DFT results

CdMg₄Se₆Zn [C2/m] was studied in DFT-PBEsol (remark: doubtful), where its static dielectric constant equals 28.7.

O₈W₂Zr [P-3m1] was studied in PET-OMat-S+D3(BJ) (machine-learned potential) (remark: doubtful: the cell is unstable against strain in DFT), where its shear modulus (Hill average) equals 7.42 GPa, its Young's modulus (Hill average) equals 20.89 GPa, its elastic constant C11 equals 96.42 GPa, its elastic constant C12 equals 64.96 GPa, its elastic constant C13 equals 25.28 GPa and its elastic constant C33 equals 25.61 GPa.

AlAsInP [Pmm2] (under uniaxial strain of +0.75% in the [001] direction) was studied in evGW0@r²SCAN, where its calculated smallest direct gap equals 1.728 eV.

Within GFN1-xTB (tight binding), AlB3N4 [Pm] is found to have a calculated smallest direct gap of 0.856 eV.